* α-Tl: revPBE+D3(BJ) lowest optical-branch frequency at the BZ center (negative for an imaginary mode) 37.29 cm⁻¹
* In2S3 [Cc]: PET-OMat-S (machine-learned potential) lowest optical-branch frequency at the BZ center (negative for an imaginary mode) 41.66 cm⁻¹